First-principles data

Q: What does r2SCAN give for LaRh2Zn3 (P6/mmm)?
A: The Drude plasma frequency is 4.53 eV, the √⟨v_F²⟩ is 5.26 ×10⁵ m/s, the bulk resistivity × electron mean free path is 13.3 ×10⁻¹⁶ Ω m², the minimum unscreened plasma frequency is 3.97 eV, the maximum plasma frequency is 5.48 eV and the product of bulk resistivity and mean free path (ρ0λ) along the optimal axis is 9.16 ×10⁻¹⁶ Ω m².

Q: What does r²SCAN+rVV10 give for Mg2RhBi2 (I41/amd)?
A: The Drude plasma frequency is 3.55 eV, the √⟨v_F²⟩ is 5.56 ×10⁵ m/s, the bulk resistivity × electron mean free path is 22.5 ×10⁻¹⁶ Ω m², the minimum unscreened plasma frequency is 3.55 eV, the maximum plasma frequency is 3.56 eV and the product of bulk resistivity and mean free path (ρ0λ) along the optimal axis is 21.7 ×10⁻¹⁶ Ω m².

Q: What does r²SCAN+rVV10 give for Sn₅AsSe₄ (I4/m)?
A: The Drude plasma frequency is 3.77 eV, the √⟨v_F²⟩ is 7.01 ×10⁵ m/s, the bulk resistivity × electron mean free path is 25.4 ×10⁻¹⁶ Ω m², the minimum unscreened plasma frequency is 3.59 eV, the maximum plasma frequency is 4.11 eV and the product of bulk resistivity and mean free path (ρ0λ) along the optimal axis is 21.5 ×10⁻¹⁶ Ω m².

Task: estimate the r2SCAN result for Sc4Co3Ga (P4/mmm).
Answer: Drude plasma frequency 4.04 eV, √⟨v_F²⟩ 4.49 ×10⁵ m/s, bulk resistivity × electron mean free path 14.9 ×10⁻¹⁶ Ω m², minimum unscreened plasma frequency 3.93 eV, maximum plasma frequency 4.09 eV and product of bulk resistivity and mean free path (ρ0λ) along the optimal axis 14.4 ×10⁻¹⁶ Ω m²

Task: estimate the r2SCAN result for Ba₂Pd₃CuSb₄ (P4̄m2).
Answer: Drude plasma frequency 3.94 eV, √⟨v_F²⟩ 5.58 ×10⁵ m/s, bulk resistivity × electron mean free path 18.8 ×10⁻¹⁶ Ω m², minimum unscreened plasma frequency 2.79 eV, maximum plasma frequency 4.40 eV and product of bulk resistivity and mean free path (ρ0λ) along the optimal axis 15.4 ×10⁻¹⁶ Ω m²

Q: What does r2SCAN give for Dy2Ni2In (Cmmm)?
A: The Drude plasma frequency is 4.43 eV, the √⟨v_F²⟩ is 5.40 ×10⁵ m/s, the bulk resistivity × electron mean free path is 14.3 ×10⁻¹⁶ Ω m², the minimum unscreened plasma frequency is 2.75 eV, the maximum plasma frequency is 5.29 eV and the product of bulk resistivity and mean free path (ρ0λ) along the optimal axis is 10.1 ×10⁻¹⁶ Ω m².

Q: What does r2SCAN give for UMn2Si2 (I4/mmm)?
A: The Drude plasma frequency is 1.79 eV, the √⟨v_F²⟩ is 2.39 ×10⁵ m/s, the bulk resistivity × electron mean free path is 38.3 ×10⁻¹⁶ Ω m², the minimum unscreened plasma frequency is 1.64 eV, the maximum plasma frequency is 1.85 eV and the product of bulk resistivity and mean free path (ρ0λ) along the optimal axis is 35.1 ×10⁻¹⁶ Ω m².

Task: estimate the r2SCAN result for TiTa (P4/mmm).
Answer: Drude plasma frequency 4.24 eV, √⟨v_F²⟩ 2.89 ×10⁵ m/s, bulk resistivity × electron mean free path 8.86 ×10⁻¹⁶ Ω m², minimum unscreened plasma frequency 3.56 eV, maximum plasma frequency 4.55 eV and product of bulk resistivity and mean free path (ρ0λ) along the optimal axis 7.64 ×10⁻¹⁶ Ω m²

Q: What does r2SCAN give for La₂Co₅Si₄ (Fmmm)?
A: The Drude plasma frequency is 3.34 eV, the √⟨v_F²⟩ is 3.68 ×10⁵ m/s, the bulk resistivity × electron mean free path is 17.9 ×10⁻¹⁶ Ω m², the minimum unscreened plasma frequency is 3.06 eV, the maximum plasma frequency is 3.55 eV and the product of bulk resistivity and mean free path (ρ0λ) along the optimal axis is 15.9 ×10⁻¹⁶ Ω m².

Task: estimate the r2SCAN result for Ho₅S₇ (C2/m).
Answer: Drude plasma frequency 2.23 eV, √⟨v_F²⟩ 6.23 ×10⁵ m/s, bulk resistivity × electron mean free path 63.1 ×10⁻¹⁶ Ω m², minimum unscreened plasma frequency 0.97 eV, maximum plasma frequency 3.39 eV and product of bulk resistivity and mean free path (ρ0λ) along the optimal axis 28.1 ×10⁻¹⁶ Ω m²

Task: estimate the r2SCAN result for Sr₂LaPd₄Sn₃ (P4̄m2).
Answer: Drude plasma frequency 3.07 eV, √⟨v_F²⟩ 4.35 ×10⁵ m/s, bulk resistivity × electron mean free path 23.9 ×10⁻¹⁶ Ω m², minimum unscreened plasma frequency 1.67 eV, maximum plasma frequency 3.57 eV and product of bulk resistivity and mean free path (ρ0λ) along the optimal axis 17.9 ×10⁻¹⁶ Ω m²

Task: estimate the r2SCAN result for LiCu₃MnSe₄ (P4̄3m).
Answer: Drude plasma frequency 2.02 eV, √⟨v_F²⟩ 2.73 ×10⁵ m/s, bulk resistivity × electron mean free path 36.3 ×10⁻¹⁶ Ω m² and charge-current spin polarization Pj 100 %

Task: estimate the r2SCAN result for Th₂Re₂Si₂C (C2/m).
Answer: Drude plasma frequency 1.64 eV, √⟨v_F²⟩ 2.66 ×10⁵ m/s, bulk resistivity × electron mean free path 54.1 ×10⁻¹⁶ Ω m², minimum unscreened plasma frequency 1.45 eV, maximum plasma frequency 1.97 eV and product of bulk resistivity and mean free path (ρ0λ) along the optimal axis 37.2 ×10⁻¹⁶ Ω m²

Q: What does r2SCAN give for Sc₅Ru₃ (P4/mmm)?
A: The Drude plasma frequency is 3.54 eV, the √⟨v_F²⟩ is 4.39 ×10⁵ m/s, the bulk resistivity × electron mean free path is 18.5 ×10⁻¹⁶ Ω m², the minimum unscreened plasma frequency is 3.38 eV, the maximum plasma frequency is 3.84 eV and the product of bulk resistivity and mean free path (ρ0λ) along the optimal axis is 15.8 ×10⁻¹⁶ Ω m².

Q: What does r2SCAN give for CaMgNi₃B (P6/mmm)?
A: The Drude plasma frequency is 3.95 eV, the √⟨v_F²⟩ is 4.44 ×10⁵ m/s, the bulk resistivity × electron mean free path is 15.8 ×10⁻¹⁶ Ω m², the minimum unscreened plasma frequency is 3.26 eV, the maximum plasma frequency is 5.05 eV and the product of bulk resistivity and mean free path (ρ0λ) along the optimal axis is 10.5 ×10⁻¹⁶ Ω m².

Task: estimate the r2SCAN result for Mg8Ag6In (R-3).
Answer: Drude plasma frequency 5.39 eV, √⟨v_F²⟩ 7.73 ×10⁵ m/s, bulk resistivity × electron mean free path 14.1 ×10⁻¹⁶ Ω m², minimum unscreened plasma frequency 5.38 eV, maximum plasma frequency 5.42 eV and product of bulk resistivity and mean free path (ρ0λ) along the optimal axis 13.4 ×10⁻¹⁶ Ω m²

Task: estimate the r2SCAN result for Mg₆Ag₅Au (Cmmm).
Answer: Drude plasma frequency 7.70 eV, √⟨v_F²⟩ 12.3 ×10⁵ m/s, bulk resistivity × electron mean free path 10.5 ×10⁻¹⁶ Ω m², minimum unscreened plasma frequency 7.61 eV, maximum plasma frequency 7.89 eV and product of bulk resistivity and mean free path (ρ0λ) along the optimal axis 10.1 ×10⁻¹⁶ Ω m²

Task: estimate the r2SCAN result for Y₅Ga₂ (C2/c).
Answer: Drude plasma frequency 1.15 eV, √⟨v_F²⟩ 1.87 ×10⁵ m/s, bulk resistivity × electron mean free path 73.7 ×10⁻¹⁶ Ω m², minimum unscreened plasma frequency 0.97 eV, maximum plasma frequency 1.34 eV and product of bulk resistivity and mean free path (ρ0λ) along the optimal axis 54.6 ×10⁻¹⁶ Ω m²

Q: What does r2SCAN give for AuHfN (I4/mmm)?
A: The Drude plasma frequency is 4.34 eV, the √⟨v_F²⟩ is 7.43 ×10⁵ m/s, the bulk resistivity × electron mean free path is 23.3 ×10⁻¹⁶ Ω m², the minimum unscreened plasma frequency is 2.19 eV, the maximum plasma frequency is 5.09 eV and the product of bulk resistivity and mean free path (ρ0λ) along the optimal axis is 18.9 ×10⁻¹⁶ Ω m².

Q: What does r2SCAN give for Lu3Ru2Cu (P4/mmm)?
A: The Drude plasma frequency is 4.97 eV, the √⟨v_F²⟩ is 5.69 ×10⁵ m/s, the bulk resistivity × electron mean free path is 12.2 ×10⁻¹⁶ Ω m², the minimum unscreened plasma frequency is 4.40 eV, the maximum plasma frequency is 5.95 eV and the product of bulk resistivity and mean free path (ρ0λ) along the optimal axis is 9.30 ×10⁻¹⁶ Ω m².

Task: estimate the r2SCAN result for TaRhSi (Pnma).
Answer: Drude plasma frequency 1.73 eV, √⟨v_F²⟩ 3.09 ×10⁵ m/s, bulk resistivity × electron mean free path 53.3 ×10⁻¹⁶ Ω m², minimum unscreened plasma frequency 1.59 eV, maximum plasma frequency 1.95 eV and product of bulk resistivity and mean free path (ρ0λ) along the optimal axis 43.0 ×10⁻¹⁶ Ω m²

Q: What does r2SCAN give for GdYbCd₂ (Fm3̄m)?
A: The Drude plasma frequency is 2.78 eV, the √⟨v_F²⟩ is 3.19 ×10⁵ m/s and the bulk resistivity × electron mean free path is 22.7 ×10⁻¹⁶ Ω m².

Q: What does r2SCAN give for BaC₆ (P6₃/mmc)?
A: The Drude plasma frequency is 5.74 eV, the √⟨v_F²⟩ is 8.45 ×10⁵ m/s, the bulk resistivity × electron mean free path is 13.0 ×10⁻¹⁶ Ω m², the minimum unscreened plasma frequency is 3.14 eV, the maximum plasma frequency is 6.68 eV and the product of bulk resistivity and mean free path (ρ0λ) along the optimal axis is 9.72 ×10⁻¹⁶ Ω m².

Task: estimate the r2SCAN result for CaMgNi₂Ge₂ (P3̄m1).
Answer: Drude plasma frequency 5.01 eV, √⟨v_F²⟩ 6.06 ×10⁵ m/s, bulk resistivity × electron mean free path 12.3 ×10⁻¹⁶ Ω m², minimum unscreened plasma frequency 2.44 eV, maximum plasma frequency 5.89 eV and product of bulk resistivity and mean free path (ρ0λ) along the optimal axis 9.14 ×10⁻¹⁶ Ω m²